Computed values

| crystal | symmetry | system | method | calculated energy band gap [eV] |
|---|---|---|---|---|
| ZnPSeS2 | C2/m | sheet, 2 layers | HSE06+D3 | 2.97 |